DFT results

HSE06 run on Y3As5O12 [R3, No. 146] finished: calculated band gap = 4.8 eV
DD-r2SCANH with spin-orbit coupling run on CaBi2O6 [P-31m] finished: calculated band gap = 3.5 eV